DFT results

tetragonal Br2 Fr1 (I4/mmm) was studied in r²SCAN+rVV10 shifted to the HSE06 gap, where its calculated absorption onset relative to the band gap equals 0.02 eV, its optical absorption edge at 10 μm⁻¹ (direct transitions only) equals 2.65 eV, its absorption coefficient at 589 nm from direct transitions equals 0.00 per μm and its photovoltaic efficiency limit of a 0.5 μm film from direct optical transitions equals 9.8 %.

cubic lithium ferrite (P4332) was studied in r²SCAN+U, where its hole effective density of states (Nv) at room temperature equals 1.1e+20 cm⁻³, its VB1–VB2 splitting in the spin channel of the VBM equals 0.00 eV and its depth of the opposite-spin valence-band top below the VBM equals 0.35 eV.

tetragonal Hf2 In1 Nb1 (P4/mmm) was studied in DFT-r2SCAN, where its Hf 5d partial density of states at the Fermi level per eV per Hf atom equals 0.77, its Nb 4d partial density of states at the Fermi level per eV per Nb atom equals 1.12, its In 5s partial density of states at the Fermi level per eV per In atom equals 0.015 and its In 5p partial density of states at the Fermi level per eV per In atom equals 0.41.

Within DFT-r2SCAN, ErCoGe2 (Cmcm) is found to have a density of states at the Fermi level of 0.41 per eV per atom.

monoclinic Au3 Nb2 Pd4 (C2/m) was studied in DFT-r2SCAN, where its main component Vzz of the EFG tensor at Nb equals -2.52 ×10²¹ V/m², its quadrupole asymmetry parameter for niobium equals 0.59, its unsigned quadrupole coupling constant (QCC) of Nb equals 19.5 MHz and its highest Nb NQR frequency equals 3.15 MHz.

Within DFT-r2SCAN, SrIrAl5 (P4/mmm) is found to have a wavelength of the reflectance dip of 480 nm and a dip reflectivity R_dip of 48 %.

Within DFT-r2SCAN, tetragonal In1 Mg1 O4 Rh1 (P4122) is found to have a formation energy per atom of -1.82 eV/atom.

Within r²SCAN+rVV10, hexagonal P1 Pt2 Te2 (P63/mmc) is found to have a density of states at the Fermi level of 0.51 per eV per atom.

Within DFT-r2SCAN, hexagonal Al3 Ce1 Pd2 (P6/mmm) is found to have an average QTAIM charge of Ce of 1.49 e, an average QTAIM charge of Pd of -2.09 e and an average QTAIM charge of Al of 0.90 e.

Within DFT-r2SCAN, monoclinic Ga4 In5 Sn1 (Cm) is found to have an elastic shear modulus of 8.9 GPa, an elastic modulus of 25.0 GPa, a Poisson ratio (ν) of 0.41, a mass per unit volume of 6.75 g/cm3, a bulk modulus of 43.8 GPa and a universal elastic anisotropy (AU) of 9.7.

Within r²SCAN+U, Sr2NiSbO6 (I4/m) is found to have an effective mass of electrons of 2.30 m_e.

Within DFT-r2SCAN, orthorhombic Co5 Ti6 Zn1 (Immm) is found to have a calculated band gap of 0.00 eV.

Within DFT-r2SCAN, orthorhombic Ag2 Ca5 Pd2 (Cmce) is found to have a Pd 4d orbital occupancy per atom of 9.7, a centre of gravity of the occupied Pd 4d states with respect to the Fermi energy of -2.87 eV, an Ag 4d orbital occupancy per atom of 9.9 and a centre of gravity of the occupied Ag 4d states with respect to the Fermi energy of -5.11 eV.

monoclinic Cl6 Na3 Sc1 (P21/c) was studied in DFT-r2SCAN, where its conduction-band density-of-states effective mass equals 11 m_e, its effective density of states in the conduction band at room temperature equals 9.7e+20 cm⁻³, its ΔE to next CB equals 0.00 eV, its mh equals 8.2 m_e, its hole DOS effective mass equals 8.2 m_e and its hole effective density of states (Nv) at room temperature equals 5.8e+20 cm⁻³.

Within DFT-r2SCAN, BeZnSi2As4 (I-4) is found to have a main component Vzz of the EFG tensor at Be of 0.053 ×10²¹ V/m², a quadrupole asymmetry parameter for beryllium of 0.00, an unsigned quadrupole coupling constant (QCC) of Be of 0.067 MHz, a highest Be NQR frequency of 0.034 MHz, a main component Vzz of the EFG tensor at Zn of 0.053 ×10²¹ V/m² and a quadrupole asymmetry parameter for zinc of 0.00.

monoclinic Ir1 Rh3 Sn4 (Pm) was studied in DFT-r2SCAN, where its ratio of absorption cross-section to particle volume for a small sphere suspended in water at wavelengths of 400 to 700 nm equals 18 μm²/μm³ and its ratio of absorption cross-section to particle volume for a small sphere suspended in water at wavelengths of 700 to 1350 nm equals 4.9 μm²/μm³.

Within DFT-HSE06, trigonal O14 P2 Pb3 W1 Zn3 (P321) is found to have a calculated band gap of 4.54 eV.

triclinic C14H8AgN3O3 (P-1) was studied in r²SCAN+rVV10, where its C11 equals 24.1 GPa, its C12 equals 12.8 GPa, its C13 equals 7.2 GPa, its C22 equals 26.9 GPa, its C23 equals 8.6 GPa and its C33 equals 43.6 GPa.

triclinic Ce1 Hf7 O16 (P-1) was studied in DFT-r2SCAN, where its C11 equals 353 GPa, its C12 equals 168 GPa, its C13 equals 154 GPa, its C22 equals 351 GPa, its C23 equals 167 GPa and its C33 equals 255 GPa.

trigonal Ge1 O6 Sr1 W1 (P312) was studied in r²SCAN + SOC, where its valence-band spin splitting equals 31 meV, its magnitude of the conduction-band spin splitting equals 0.00 meV and its k-linear conduction-band spin-splitting coefficient equals 0.09 eV Å.

orthorhombic Pd1 Ti3 Zn2 (Pmmm) was studied in DFT-r2SCAN, where its density of states at the Fermi level equals 0.63 per eV per atom.

monoclinic Nb1 Pd8 Ta2 (C2/m) was studied in DFT-r2SCAN, where its free-carrier plasma frequency equals 2.58 eV, its RMS Fermi velocity equals 2.56 ×10⁵ m/s, its electrical resistivity times electron MFP equals 21.8 ×10⁻¹⁶ Ω m², its smallest intraband plasma frequency equals 1.96 eV, its largest principal value of ωp equals 3.18 eV and its ρ × λ (best axis) equals 14.1 ×10⁻¹⁶ Ω m².

Within DFT-HSE06, triclinic H3 O6 V2 (P-1) is found to have a maximum magnitude of the atomic-sphere moment μ(V) of 0.75 Bohr magnetons and a maximum magnitude of the atomic-sphere moment μ(O) of 0.14 Bohr magnetons.

Within DFT-r2SCAN, hexagonal Cu1 Hf3 Rh2 Zn3 (P-62m) is found to have a worst-axis ρ0λ of 27.7 ×10⁻¹⁶ Ω m².